DFT results

Formula, Method, Remark, E_segr vs the same defect in bulk NiSi (<0 = bound) [eV]
diffusion of the pair of substitutional Cu and a vacancy on Si sites along the (110) twin boundary in MnP-type NiSi, RPBE, not checked against measurements, -1.20